DFT results

## Ni4AgCuSn2 (R-3m), Co substituting for Ni (next to 1 Ag, 3 Cu, 6 Ni and 4 Sn), under +1.6% of biaxial strain in the (0001) plane ({111} on the underlying cubic axes), 25% Co
r2SCAN results
DOS within ~0.4 eV of EF: 0.500 states/eV per atom
DOS spin polarization near EF: -14.94 %
net magnetic moment of the simulation cell (spin only): 2.014 μ_B
maximum local spin moment: 1.693 μ_B

## MnFe6 (C2/m, No. 12), (100) surface, 8.9 Å slab
PBE results
net magnetic moment μ: 2.2 μB per atom

## γ′-Fe4C (Pm-3m, No. 221)
AM05 results
DOS within ~0.4 eV of EF: 0.974 states/eV per atom
DOS spin polarization near EF: -49.39 %
maximum local spin moment: 2.804 μ_B

## CrI2 (Cmc21), sheet, 4 layers
PBE+D3(BJ) results
cleavage energy: 0.3 J/m^2

## YTiSi (P4/nmm), (100) surface, 8.1 Å film
r2SCAN results
remark: doubtful: it includes the strain energy of another functional's geometry
specific surface energy: 1.7 J/m^2

## NbMo3C2N2 (P3m1), P substituting for N (next to 3 Mo and 3 Nb), under +1.2% of biaxial strain in the (0001) plane, 1 in 8
r2SCAN results
substitutional energy: 1.7 eV

## MnHgSeTe (P3m1, No. 156), (11-20) surface, 6.6 Å slab
PBEsol results
remark: not the ground state
CBM depth below vacuum: 4.6 eV

## Co2Sb (P4/nmm, No. 129), (100) surface, 9.3 Å slab
LDA results
remark: doubtful: it includes the strain energy of another functional's geometry
specific surface energy: 1.9 J/m^2